First-principles data

[r2SCAN] orthorhombic ZnIrLa (Pnma): cell volume per atom = 20.7 Å^3/atom
[PBEsol] orthorhombic AlIn2P3 (Cmc21), (110) facet, film thickness 11.9 Å: E_surf = 0.67 J/m²
[HSE06] tetragonal PtFeZr2As2 (I-42d): E_form = -0.81 eV per atom
[ωB97X] trigonal CrRbS2O8 (P-3): theoretical largest energy gap near the Fermi level = 10.46 eV, theoretical gap between the highest occupied and lowest unoccupied levels = 10.46 eV, highest spin moment of any atom = 2.823 μB